Calculations on MnGaAl2 (I4/mmm) with DFT (r2SCAN) yield a ΔEf of -0.18 eV atom⁻¹.